First-principles data

Formula, Symmetry, System, experimental value, Functional, Calculated band gap Eg [eV]
1T-PtS2, "P-3m1, trigonal", "+3% biaxial strain in the (10-10) plane, other dimensions held", unstrained PtS2 (P-3m1): band gap = 0.95 eV (layer-type structure), HISS, 1.77
ZrSn2S2Se4, "C2/m, monoclinic", -, -, HSE06, 0.90
Hf2WB2, "P4/mbm, tetragonal", on the lattice of Ta2WB2, -, PBEsol, 0.00
zincblende GaN, -, "+2.4% biaxial strain in the (110) plane, other dimensions held", "unstrained GaN (zincblende, F-43m): band gap = 3.3 eV (0 K)", HSE06, 2.59
AlBiO4, Cmmm, -, -, HLE17, 0.00
CaClI, "C2/m, monoclinic", at 0.5 GPa, -, PBE0, 6.24
CaLu2AlO, "P4/mmm, tetragonal", on the lattice of CaY2AlO, -, LDA, 0.00
NaLiTeO4, "I-4, tetragonal", +0.8% uniaxial strain along [110], -, GW (G₀W₀@HSE06), 6.87